Computed values

- platinum dialuminide in Fm-3m, N interstitial, energetically preferred site, N with 4 Al and 1 Pt neighbors: DFT-r2SCAN lowest of the three local vibrational mode energies of N (host atoms fixed) 54 meV, N LVM energy (middle of 3 modes, fixed host) 54 meV, highest N vibrational frequency ħω in the rigid-lattice approximation 63 meV
- RhAl in Pm-3m, interstitial N, most stable site, N next to 2 Rh and 4 Al: DFT-r2SCAN lowest of the three local vibrational mode energies of N (host atoms fixed) 46 meV, N LVM energy (middle of 3 modes, fixed host) 46 meV, highest N vibrational frequency ħω in the rigid-lattice approximation 99 meV